According to LDA, ordered Cd0.2Zn0.8S0.6Se0.4 (No. 160) has a theoretical band gap of 1.10 eV.
According to r2SCAN+rVV10, Au3Nb4 (No. 191) (in the unit cell of Nb4Cu3) has a theoretical band gap of 0.00 eV.
According to HSE06, ordered NaIn0.5Ga0.5Se2 (No. 82) has a theoretical band gap of 2.59 eV.
At the HSE06 level, ordered Sc0.5Al0.5N (No. 115) (at 6 GPa) shows a theoretical band gap of 3.27 eV.
According to HSEsol, WTaS2Se2 (No. 156) (+1% (0001) biaxial strain) has a theoretical band gap of 0.00 eV.
At the HSE06 level, Ba2AlNbO6 (Fm-3m) (+2.4% uniaxial strain along [111]) shows a theoretical band gap of 4.39 eV.
At the HSEsol level, Cu5Rh (No. 123) shows a theoretical band gap of 0.00 eV.
According to CAM-B3LYP, ordered Mg0.5Cd0.5Se0.25Te0.75 (No. 42) has a theoretical band gap of 4.69 eV.